β-Si3N4, Si-on-N antisite complexed with Hf replacing Si, charge -2, spin 1/2, on the N site with 3 Si at a mean 1.74 Å, about C1 symmetry, nucleus: Si with 3 N at 1.78 to 1.83 Å and 1 Si at 2.39 Å, 2.39 Å from the atom with the most spin
functional: PBEsol on HSE06 geometries
remark: the isotropic part lacks core polarization
A_iso(²⁹Si): -14.1 MHz
²⁹Si anisotropic hyperfine parameter b (with A∥ = a + 2b): -11.7 MHz

As substituting for Si at the Σ9 (221)[1-10] symmetric tilt grain boundary in diamond-cubic Si, substituting on the most compressed Si site, charge 0, one solute atom per 1.33 nm²
functional: DFT-r2SCAN
remark: not checked against measurements; a carrier is delocalized, so it depends on the cell's size
energy of the segregated solute minus that of the solute on a substitutional site in bulk Si: -0.18 eV

diffusion of the pair of substitutional Ge and a vacancy on Al sites along the Σ3 (112)[1-10] symmetric tilt grain boundary in CsCl-type IrAl
functional: RPBE
remark: not checked against measurements
migration energy along [1-10]: 2.22 eV
migration energy along [11-1]: 2.73 eV
minimum migration barrier over directions, relative to the bulk value: -0.09 eV
migration barrier in the easiest direction minus the bulk's, plus the segregation energy: -0.34 eV

SiO2 (amorphous, surface OH: 4.1 nm⁻²), band of the symmetric C-H stretch of CH2 bonded to two C (one mode per cell) at the reacting site before the step O-H* + O-Ru(EtCp)* → (O)2Ru* + EtCpH (earlier: Ru(EtCp)(dmpd) binds at O-H and loses dmpd as Hdmpd; dmpd = 2,4-dimethylpentadienyl), slab model with a cell area of 1.5 nm²
functional: DFT-PBEsol
remark: such values missed their lab check in r2SCAN+rVV10; one small patch, and a learned potential made the glass
harmonic frequency: 2923 cm⁻¹

MgO (Fm-3m), N on O's site next to Na on Mg's site, charge -1, spin 1/2, about C4v symmetry, nucleus: Na with 5 O at 2.19 to 2.22 Å and 1 N at 2.21 Å, part of the defect, 2.21 Å from the atom with the most spin
functional: DFT-HSE06
remark: the isotropic part lacks core polarization
a_iso(²³Na): 32.0 MHz
b(²³Na) [A∥ = a + 2b]: 10.8 MHz

Si2N2O (Cmc21), N on O's site, net spin 2 μB at charge +1 and 1 μB at charge 0, in a metastable form at charge 0
functional: DD-r2SCAN
remark: such values missed their lab check
vertical luminescence energy for conduction-band electron capture, initial defect charge +1: 5.70 eV
optical ionization energy (vertical) for electron detrapping from charge 0: 7.95 eV
vertical emission energy for recombination of a valence band hole with the defect in charge state 0: 0.10 eV
vertical optical ionization energy, hole to the valence band, initial charge state +1: 2.34 eV

reaction Co(EtCp)2* → Co(cyclo[C(CHCH3)CHCHCHCH])(EtCp)* + H* on Si-terminated CoSi2(111) precovered with 2.0 (EtCp) per nm², periodic surface cell of 1.49 square nanometres
functional: harmonic transition-state theory on RPBE//rev-vdW-DF2
remark: the layer rearranges into a higher form than its reference, and a lower one may exist; the search may have missed a lower arrangement of the layer; may be too fast, as any rise to the separated fragments isn't counted; the reactant is unbound in this method, so this means little
log10 of the forward rate coefficient in s⁻¹ at 200 °C: -12.7
log10 of the forward rate coefficient in s⁻¹ at 300 °C: -8.3
log10 of the forward rate coefficient in s⁻¹ at 400 °C: -5.2

bare amorphous InGaZnO4, band of the antisymmetric deformation of CH3 bonded to Ga (2 modes per cell) at the reacting site after the step AlMe2* → AlMe* + Me* (earlier: AlMe3 monomer dissociates at its bond to Me), 1.2 nm² cell
functional: DFT-PBEsol
remark: such values missed their lab check in r2SCAN+rVV10; one small patch, and a learned potential made the glass; the product may have lower forms
ω_harm (intensity-weighted mean): 1380 cm⁻¹

amorphous mixed oxide of indium, gallium and zinc in the atomic proportions 4:1:1, In atom (bonded to 5 O at 2.04 to 2.54 Å), undefected host, quenched structure no. 7
functional: r2SCAN with semicore states
remark: such values missed their lab check, which had only other elements; a learned potential made the glass
indium-115 quadrupolar coupling C_Q: 173 MHz

ordered Hf0.5Zr0.5O2 (Pc), N replacing O complexed with Al replacing Hf, polar orthorhombic phase, Hf and Zr in alternate (001) planes, charge +3, spin 1/2, on the O site with 2 Hf and 1 Zr at a mean 2.11 Å, about C1 symmetry, nucleus: Zr with 7 O at 2.09 to 2.28 Å, 3.19 Å from the atom with the most spin
functional: DD-PBE0 on HSE06 geometries
⁹¹Zr nuclear quadrupole coupling constant (NQCC): -30.7 MHz
net spin within the atom's Voronoi cell: 0.006 electrons

BN (F-43m), Co replacing B, charge +1, spin 1/2, about Cs symmetry, nucleus: Co with 4 N at 1.74 to 1.75 Å, part of the defect and with the most spin
functional: DFT-HSE06
remark: transition-metal guests' couplings missed their lab check; the orbital term is left out, and may be large
⁵⁹Co Fermi contact coupling constant: -70.5 MHz
b(⁵⁹Co) (defined by A_∥ = a + 2b): -140 MHz

w-AlN, Ga replacing Al complexed with Ga replacing Al, charge state 0
functional: DFT-r2SCAN
remark: such values missed their lab check, which had only other elements
initial-state ΔBE(Al 2p) vs. defect-free crystal (single atom at r = 2.7 Å from defect center): -0.07 eV
initial-state ΔBE(Al 2p) vs. defect-free crystal (single atom at r = 3.8 Å from defect center): -0.01 eV
initial-state ΔBE(Al 2p) vs. defect-free crystal (single atom at r = 3.9 Å from defect center): -0.02 eV
initial-state Al 2p core-level binding-energy shift relative to the perfect crystal, averaged over 4 atoms 4.4 Å from the defect center: -0.03 eV

Al3Sc (Pm-3m), Be replacing Al, chemical-potential range limited by precipitation of the pure elements or by vacancies forming spontaneously, without other compounds as competing phases
functional: PBEsol on r2SCAN geometries
remark: not checked against measurements
solution energy of Be under Al-rich conditions, relative to bulk Be: 0.71 eV
solution energy of Be under Sc-rich conditions, relative to bulk Be: 0.07 eV

a-In-Zn-O (cation ratio In:Zn = 5:1), In atom (neighbours O at 2.14, 2.19, 2.23, 2.27 and 2.50 Å; H at 1.79 Å; nearest metal In at 3.30 Å; 1.79 Å from the defect) at interstitial H (charge -1; as H on metal; nearest metals In at 1.8 Å, In at 2.2 Å, In at 2.8 Å, In at 3.0 Å and In at 3.3 Å)
functional: LAK on r2SCAN geometries
remark: such values missed their lab check, which had only other elements; a learned potential made the glass; the structure isn't a minimum in HSE06; usually not the lowest form at this charge
indium-115 quadrupolar coupling C_Q: -343 MHz
quadrupolar asymmetry parameter η_Q: 0.08

a-Ga-Zn-O (cation ratio Ga:Zn = 1:1), O atom (of a hydroxyl; neighbours Ga at 1.89 Å (which has 4 O), Zn at 2.01 Å (4 O), Zn at 2.25 Å (4 O); H at 1.011 Å; 1.01 Å from the defect) at interstitial H (charge +1; as a hydroxyl; nearest metals Ga at 2.3 Å, Zn at 2.4 Å, Zn at 2.5 Å, Ga at 2.7 Å and Ga at 2.8 Å)
functional: DFT-r2SCAN
remark: not checked against measurements; a learned potential made the glass; without the cell's charged background, about 0.2 eV higher per unit of positive charge; with the core hole its sign may differ
initial-state contribution to the O 1s binding energy shift from the average over O atoms in the defect-free film: 1.03 eV
initial-state contribution to the O 1s binding energy shift, referenced to the same atom with no defect present: 1.40 eV

clean m-ZrO2(-111), surface Zr atom (bonded to 6 O, and to Cl of the adsorbate; 1.4 Å below the adsorbate-free surface's top heavy atom; one of 3 alike) beside intact adsorbed Si2Cl6, 0.75 nm⁻² coverage
functional: PBEsol ΔSCF on r2SCAN+rVV10 geometries
remark: its lab check passed, but had no case like this; its calibration, in a metal, may not carry over; at best metastable, as a reacted form is lower; less sure for a transition metal in a compound
Zr 3d5/2 binding energy (referenced to the vacuum level of the adsorbate-free surface, calibrated to one measured line): 186.48 eV